Ti4InGeN2 [P-6m2]; r2SCAN+D3(BJ)-ATM; calculated energy gap: 0.0 eV
InGa2Al3P6 [P3m1]; optB88-vdW; effective mass of electrons: 0.14 m_e
ScPt2Al3 [P6/mmm], at the lattice parameters of YPt2Al3; r2SCAN; N(E) within ~0.2 eV of E_F: 0.426 states/eV per atom; directionally averaged bare plasma frequency: 4.941 eV; ω_p (basal plane): 4.599 eV; intraband plasma energy for polarisation parallel to the c axis: 5.563 eV; ρ_0λ averaged over transport directions: 13.90 10⁻¹⁶ Ω m²; basal-plane resistivity scaling figure of merit (ρ_0λ): 13.78 10⁻¹⁶ Ω m²
Sr2TeI2 [P-3m1], +2% biaxial strain in the (0001) plane, other dimensions held; HSE06+D3; mean nearest-neighbour distance: 3.317 angstrom; distance from strontium to the closest atom in its first coordination shell: 3.300 angstrom; distance from Sr to its farthest first-shell neighbor: 3.385 angstrom
AgCuGa2O4 [P-6m2], -3.6% isotropic strain within the (0001) plane; r2SCAN; mean atomic volume: 11 A^3/atom
K2Li2ThO4 [C2/m]; HSE06; calculated energy gap: 4.4 eV
ZrMo2SiC4 [P3m1], +1% isotropic strain within the (10-10) plane; PBEsol; mean atomic volume: 13 A^3/atom
LaZr2N3 [I4/mmm]; PBEsol; elastic stiffness constant C33: 407.0 GPa; elastic stiffness constant C44: 104.5 GPa; directionally averaged bare plasma frequency: 5.473 eV; ω_p (basal plane): 5.540 eV; intraband plasma energy for polarisation parallel to the c axis: 5.335 eV; ρ_0λ averaged over transport directions: 12.65 10⁻¹⁶ Ω m²
Sc3N2 [R-3m]; PBEsol; N(E) within ~0.2 eV of E_F: 0.590 states/eV per atom; elastic stiffness constant C11: 292.6 GPa; elastic stiffness constant C12: 74.33 GPa; elastic stiffness constant C13: 39.46 GPa; elastic stiffness constant C33: 239.9 GPa; elastic stiffness constant C44: -11.78 GPa
IrCuAl4 [C2/m]; LDA (remark: doubtful: it includes the strain energy of another functional's geometry); formation enthalpy: -0.4 eV atom⁻¹
TaIrPtNi [Pmmm]; rMS-RPBEl; N(E) within ~0.2 eV of E_F: 0.279 states/eV per atom; average v_F: 3.769 10⁵ m/s
InGa2AsSb2 [P3m1], -2.4% isotropic strain within the (0001) plane; LDA; N(E) within ~0.2 eV of E_F: 0.104 states/eV per atom; energy difference ΔE with respect to the unstrained lattice: 11.99 meV/atom; avg. in-plane stress (+ = tension): -2.851 GPa